r²SCAN run on amorphous In-Ga-Zn oxide (In:Ga:Zn = 10:1:1), In atom (with a share of the trapped electrons; neighbours O at 2.18, 2.22, 2.24, 2.30 and 2.63 Å; nearest metal In at 3.15 Å; 1.86 Å from the defect) at an O vacancy (charge 0; the missing O was bonded to 2 In and 1 Zn; nearest metals In at 1.7 Å, In at 1.9 Å, Zn at 2.1 Å, In at 3.4 Å and In at 3.5 Å) (remark: a learned potential made the glass; it may ionize in a larger cell) finished: change in atomic-sphere s occupancy Δns (same atom, with the defect minus without) = 0.05
r²SCAN run on non-crystalline In–Ga–Zn oxide with [In]:[Ga]:[Zn] = 2:2:1, Zn atom (with a share of the trapped electrons; neighbours O at 1.98, 1.98 and 2.01 Å; nearest metal In at 2.62 Å; 5.42 Å from the defect) at interstitial H (charge -1; as a hydroxyl; nearest metals In at 2.6 Å, In at 2.8 Å, In at 2.9 Å, Ga at 3.0 Å and In at 3.1 Å) (remark: a learned potential made the glass; the structure isn't a minimum in HSE06; metals trap two of the electrons, and in HSE06 such forms are almost never as stable as charge +1; includes a lasting rearrangement of the glass) finished: change in atomic-sphere s occupancy Δns (same atom, with the defect minus without) = 0.05
r²SCAN run on InGaZnO4 in the amorphous phase, Ga atom (with a share of the trapped electrons; neighbours O at 1.83, 1.89 and 1.91 Å; nearest metal In at 2.66 Å; 1.68 Å from the defect) at an O vacancy (charge 0; the missing O was bonded to 1 In, 1 Ga and 1 Zn; nearest metals In at 1.6 Å, Ga at 1.7 Å, Zn at 2.2 Å, Zn at 3.0 Å and Ga at 3.6 Å) (remark: a learned potential made the glass) finished: change in atomic-sphere s occupancy Δns (same atom, with the defect minus without) = 0.07
r²SCAN run on amorphous gallium-zinc oxide (1:1 Ga:Zn), Ga atom (with a share of the trapped electrons; neighbours O at 1.86, 1.87 and 2.01 Å; nearest metal Ga at 2.38 Å; 4.33 Å from the defect) at an O vacancy holding one H (charge -1; as H on metal; the missing O was bonded to 3 Ga; nearest metals Ga at 1.8 Å, Ga at 1.9 Å, Ga at 2.3 Å, Zn at 3.1 Å and Zn at 3.2 Å) (remark: a learned potential made the glass; metals trap two of the electrons, and in HSE06 such forms are almost never as stable as charge +1) finished: change in atomic-sphere s occupancy Δns (same atom, with the defect minus without) = 0.13
r²SCAN run on non-crystalline In–Ga–Zn oxide with [In]:[Ga]:[Zn] = 3:2:1, In atom (with a share of the trapped electrons; neighbours O at 2.07, 2.18, 2.22, 2.31 and 2.48 Å; nearest metal In at 2.87 Å; 4.16 Å from the defect) at interstitial H (charge -1; as a hydroxyl; nearest metals Zn at 2.5 Å, Ga at 2.5 Å, In at 2.7 Å, In at 2.8 Å and Ga at 3.0 Å) (remark: a learned potential made the glass; metals trap two of the electrons, and in HSE06 such forms are almost never as stable as charge +1) finished: change in atomic-sphere s occupancy Δns (same atom, with the defect minus without) = 0.06
r²SCAN run on non-crystalline In–Ga–Zn oxide with [In]:[Ga]:[Zn] = 2:1:2, Ga atom (with a share of the trapped electrons; neighbours O at 1.86, 1.93 and 1.96 Å; nearest metal In at 2.70 Å; 1.8 Å from the defect) at an O vacancy (charge 0; the missing O was bonded to 3 In and 1 Ga; nearest metals Ga at 1.8 Å, In at 2.0 Å, In at 2.4 Å, In at 2.5 Å and Ga at 3.5 Å) (remark: a learned potential made the glass) finished: change in atomic-sphere s occupancy Δns (same atom, with the defect minus without) = 0.13
r²SCAN run on amorphous indium-zinc oxide (1:3 In:Zn), Zn atom (with a share of the trapped electrons; neighbours O at 1.97, 1.99 and 2.14 Å; nearest metal Zn at 2.54 Å; 1.82 Å from the defect) at an O vacancy (charge 0; the missing O was bonded to 1 In and 3 Zn; nearest metals Zn at 1.4 Å, Zn at 1.8 Å, In at 2.0 Å, Zn at 2.5 Å and Zn at 3.1 Å) (remark: a learned potential made the glass; the structure isn't a minimum in HSE06) finished: change in atomic-sphere s occupancy Δns (same atom, with the defect minus without) = 0.09
r²SCAN run on non-crystalline In–Ga–Zn oxide with [In]:[Ga]:[Zn] = 4:2:3, In atom (with a share of the trapped electrons; neighbours O at 2.12, 2.16, 2.18 and 2.20 Å; nearest metal In at 3.09 Å; 2.07 Å from the defect) at an O vacancy (charge 0; the missing O was bonded to 3 In and 1 Zn; nearest metals In at 1.7 Å, In at 2.1 Å, Zn at 2.4 Å, In at 2.7 Å and Zn at 3.1 Å) (remark: a learned potential made the glass; it may ionize in a larger cell) finished: change in atomic-sphere s occupancy Δns (same atom, with the defect minus without) = 0.09
r²SCAN run on non-crystalline In–Ga–Zn oxide with [In]:[Ga]:[Zn] = 2:3:1, In atom (with a share of the trapped electrons; neighbours O at 2.10, 2.14, 2.25 and 2.41 Å; nearest metal Ga at 2.60 Å; 4.86 Å from the defect) at interstitial H (charge -1; as a hydroxyl; nearest metals Ga at 2.5 Å, In at 2.5 Å, Ga at 2.6 Å, Ga at 3.0 Å and Ga at 3.0 Å) (remark: a learned potential made the glass; it may ionize in a larger cell; metals trap two of the electrons, and in HSE06 such forms are almost never as stable as charge +1) finished: change in atomic-sphere s occupancy Δns (same atom, with the defect minus without) = 0.15
r²SCAN run on amorphous In-Zn oxide (In:Zn = 1:5), In atom (with a share of the trapped electrons; neighbours O at 2.09, 2.18, 2.24 and 2.38 Å; nearest metal In at 2.80 Å; 2.05 Å from the defect) at an O vacancy holding one H (charge -1; as H on metal; the missing O was bonded to 3 In; nearest metals In at 2.1 Å, In at 2.1 Å, In at 2.3 Å, In at 3.5 Å and Zn at 3.5 Å) (remark: a learned potential made the glass; it may ionize in a larger cell; metals trap two of the electrons, and in HSE06 such forms are almost never as stable as charge +1) finished: change in atomic-sphere s occupancy Δns (same atom, with the defect minus without) = 0.12
r²SCAN run on amorphous indium-zinc oxide (2:1 In:Zn), In atom (with a share of the trapped electrons; neighbours O at 2.14, 2.26, 2.27 and 2.40 Å; nearest metal In at 2.94 Å; 3.17 Å from the defect) at interstitial H (charge -1; as a hydroxyl; nearest metals In at 2.6 Å, Zn at 2.7 Å, In at 2.7 Å, In at 2.7 Å and Zn at 2.8 Å) (remark: a learned potential made the glass; it may ionize in a larger cell; metals trap two of the electrons, and in HSE06 such forms are almost never as stable as charge +1) finished: change in atomic-sphere s occupancy Δns (same atom, with the defect minus without) = 0.16
r²SCAN run on non-crystalline In–Ga–Zn oxide with [In]:[Ga]:[Zn] = 2:1:1, In atom (with a share of the trapped electrons; neighbours O at 2.18, 2.26, 2.35 and 2.46 Å; nearest metal Zn at 2.60 Å; 4.01 Å from the defect) at interstitial H (charge -1; as a hydroxyl; nearest metals In at 2.5 Å, Zn at 2.5 Å, In at 2.6 Å, In at 2.6 Å and Zn at 2.7 Å) (remark: a learned potential made the glass; metals trap two of the electrons, and in HSE06 such forms are almost never as stable as charge +1) finished: change in atomic-sphere s occupancy Δns (same atom, with the defect minus without) = 0.28